{"compound": "cesium heptafluorotungstate(VI)", "space_group": "Pa-3", "method": "r2SCAN shifted to the HSE06 gap", "energy at which direct absorption first reaches 10 per micrometre [eV]": 7.10, "absorption coefficient at 589 nm from direct transitions [per μm]": 0.00, "theoretical maximum power conversion efficiency of a 0.5 μm thick solar cell from direct absorption [%]": 0.0}
{"compound": "K2NiH6 (potassium nickel hydride)", "space_group": "Fm-3m", "method": "r2SCAN shifted to the HSE06 gap", "energy at which direct absorption first reaches 10 per micrometre [eV]": 5.03, "absorption coefficient at 589 nm from direct transitions [per μm]": 0.00, "theoretical maximum power conversion efficiency of a 0.5 μm thick solar cell from direct absorption [%]": 0.0}